Compound  Symmetry  Functional  Vertex-corrected QSGW band gap [eV]  Minimum vertical gap Eg,dir at the vertex-corrected QSGW level [eV]
magnesium zirconate (MgZrO3)  R3c, rhombohedral  QSGW with the vertex  7.95  7.96